{"compound": "Bi1 Ga15 N16", "space_group": "P3m1", "method": "HSE06 with spin-orbit coupling", "HSE06 band gap reduction due to spin-orbit coupling [eV]": 0.02}